r²SCAN run on Ge7C3 (space group Cm) (remark: doubtful) finished: density of states within about 0.2 eV of the Fermi level = 0.076 states/eV per atom
LAK run on Co3CuAl4 (space group P2/m), +2.4% uniaxial strain along [001] finished: density of states within about 0.2 eV of the Fermi level = 0.483 states/eV per atom
r2SCAN+rVV10 run on Sb3S2 (space group I4/mmm) finished: density of states within about 0.2 eV of the Fermi level = 0.473 states/eV per atom
LDA+U run on UKCsBr6 (space group F-43m) (remark: doubtful) finished: density of states within about 0.2 eV of the Fermi level = 0.917 states/eV per atom, spin polarisation near the Fermi level = 100 %
LAK run on RbRuTe2 (space group C2/c), at 1.5 GPa finished: density of states within about 0.2 eV of the Fermi level = 0.600 states/eV per atom
sX-LDA run on Ga3LiCa (space group I-4m2) finished: density of states within about 0.2 eV of the Fermi level = 0.314 states/eV per atom
PBEsol run on Fe4Mn3 (space group I4/mmm) finished: density of states within about 0.2 eV of the Fermi level = 1.271 states/eV per atom, spin polarisation near the Fermi level = 50.08 %, largest spin moment on one atom = 2.202 μB
LDA run on Ge2Sn3C3 (space group Pm) finished: density of states within about 0.2 eV of the Fermi level = 0.051 states/eV per atom
LAK run on Ta (space group Im-3m), -0.5% biaxial strain in the (111) plane finished: density of states within about 0.2 eV of the Fermi level = 1.270 states/eV per atom, mean Fermi velocity = 5.812 10⁵ m/s, energy relative to the unstrained cell = 1.043 meV/atom, mean in-plane stress, positive in tension = -1.719 GPa
rSCAN run on InNiCuMg (space group F-43m) finished: density of states within about 0.2 eV of the Fermi level = 0.358 states/eV per atom, mean Fermi velocity = 9.086 10⁵ m/s
N12 run on Fe2YSrO5 (space group P4/mmm) finished: density of states within about 0.2 eV of the Fermi level = 0.551 states/eV per atom, spin polarisation near the Fermi level = -44.87 %, largest spin moment on one atom = 2.561 μB
HISS run on Co3Pt2Mn (space group C2/m), [010] axis strained uniaxially by +1.5% finished: density of states within about 0.2 eV of the Fermi level = 0.206 states/eV per atom, spin polarisation near the Fermi level = -14.17 %, largest spin moment on one atom = 4.158 μB